First-principles data

At the GGA-PBEsol level, randomly distributed substitutional V on W sites in W (space group Im-3m, cubic) (N_defects/N_sites = 25.0/100) shows a minimum V–V nearest-neighbor distance of 2.61 Å, a minimum interatomic distance r_min for V-W pairs of 2.61 Å and a minimum W–W nearest-neighbor distance of 2.63 Å.